Calculated properties

Compound & Case & Theory & Distance from Li to Hf (the 2nd nearest Hf) [Å] & Stretching force constant between Li and Hf (the 2nd nearest Hf) [eV/Å²] \\
\hline
baddeleyite-type hafnium oxide & interstitial lithium atom, in the q = +1 charge state & DFT-PBEsol & 2.57 & 4.4 \\